DFT results

Formula & System & Method & Remark & Result \\
\hline
amorphous HfO₂ surface with an OH density of 6.7 nm⁻² & reaction O-H* + HfCl4 → O-HfCl3* + HCl at a full inhibitor layer of FC6H4NH2 (bound by FC6H4NH2 + OH* → C6H5NF* + H2O; 3.3 per nm²), 1.19 nm² slab cell, gas phase at 10 Pa & transition-state theory on optB88-vdW//r2SCAN+rVV10 & not checked against measurements; from a constrained structure, not a true saddle; one patch of a glass that a learned potential made; the top may be a constrained point on the way into the layer; with estimated vibrations & Ea(from adsorbed state, 250 °C) in the Arrhenius rate law 0.43 eV; log10 of the rate constant from the adsorbed state in s⁻¹ at 250 °C 9.6; log10 of the reactive sticking coefficient at 250 °C -0.9 \\
amorphous SiO2 with 4.1 OH per nm² & reaction O-H* + Cu(dmap)2 → O-Cu(dmap)* + Hdmap (Cu(dmap)2 = bis(1-dimethylamino-2-propoxo)copper) at a full inhibitor layer of (dimethylamino)trimethylsilane (bound by SiMe3(NMe2) + H* → SiC3H9* + C2H7N; 2.8 per nm²), less one molecule per cell,, 1.45 nm² cell, gas at 10 Pa & transition-state theory on optB88-vdW//r2SCAN+rVV10 & not checked against measurements; an unconfirmed saddle; one patch of a glass that a learned potential made; the slab has a lower form; with estimated vibrations & Ea(from adsorbed state, 250 °C) in the Arrhenius rate law 0.94 eV; log10 of the rate constant from the adsorbed state in s⁻¹ at 250 °C 2.8; log10 of the reactive sticking coefficient at 250 °C -3.6 \\
clean Ru(0001) surface & reaction [C5H6O2]H* + Ru(acac)2(CO)2 → [C5H6O2]Ru(acac)(CO)2* + Hacac (Ru(acac)2(CO)2 = bis(acetylacetonato)dicarbonylruthenium) at a full inhibitor layer of acetylacetone (enol) (bound by Hacac → C5H7O2* + ½ H2; 2.5 per nm²), 1.57 nm² slab cell, gas phase at 10 Pa & transition-state theory on rev-vdW-DF2//r2SCAN+rVV10 & not checked against measurements; an unconfirmed saddle; with estimated vibrations & Ea(from adsorbed state, 250 °C) in the Arrhenius rate law 2.34 eV; log10 of the rate constant from the adsorbed state in s⁻¹ at 250 °C -9.5; log10(k_rev/s⁻¹) at 250 °C 6.3; log10 of the reactive sticking coefficient at 250 °C -22.6 \\
bare TiN(100) slab & reaction MoO2Cl2 → MoO2Cl* + Cl* at a full inhibitor layer of 1,3-diisopropylimidazol-2-ylidene (bound by IiPr → C9H15N2* + ½ H2; 1.7 per nm²), less one molecule per cell,, 1.78 nm² slab cell, gas phase at 10 Pa & transition-state theory on rev-vdW-DF2//r2SCAN+rVV10 & not checked against measurements; its electronic state is in doubt; with estimated vibrations & Ea(from adsorbed state, 400 °C) in the Arrhenius rate law 0.92 eV; log10 of the rate constant from the adsorbed state in s⁻¹ at 400 °C 6.3; log10(k_rev/s⁻¹) at 400 °C 10.1; lg(rf / s⁻¹) per site, reverse reaction excluded, T = 400 °C 4.2 \\
clean W(110) surface & reaction HfCl4 → HfCl3* + Cl* at a full inhibitor layer of ethanethiol (bound by EtSH → C2H5S* + ½ H2; 6.1 per nm²), less one molecule per cell,, 1.48 nm² slab cell, gas phase at 10 Pa & transition-state theory on rev-vdW-DF2//r2SCAN+rVV10 & not checked against measurements; from a constrained structure, not a true saddle; the top may be a constrained point on the way into the layer; the top of the way in, as none of the reaction's own was located; with estimated vibrations & Ea(from adsorbed state, 250 °C) in the Arrhenius rate law 0.30 eV; log10 of the rate constant from the adsorbed state in s⁻¹ at 250 °C 8.8; log10(k_rev/s⁻¹) at 250 °C 1.8; lg(rf / s⁻¹) per site, reverse reaction excluded, T = 250 °C -1.4 \\
clean Cu(111) surface & reaction RuCpEt(CO)2 → Ru(C5H5)Et(CO)* + CO* (RuCpEt(CO)2 = dicarbonyl(cyclopentadienyl)(ethyl)ruthenium) at a full inhibitor layer of aniline (bound by aniline → C6H6N* + ½ H2; 5.4 per nm²), less one molecule per cell,, 1.48 nm² slab cell, gas phase at 10 Pa & transition-state theory on rev-vdW-DF2//r2SCAN+rVV10 & not checked against measurements; a lower path may exist; a surface atom is drawn up, over an unknown barrier; from a constrained structure, not a true saddle; the inhibitors move aside, over an unknown barrier; with estimated vibrations & Ea(from adsorbed state, 250 °C) in the Arrhenius rate law 3.48 eV; log10 of the rate constant from the adsorbed state in s⁻¹ at 250 °C -21.2; log10 of the reactive sticking coefficient at 250 °C -35.3 \\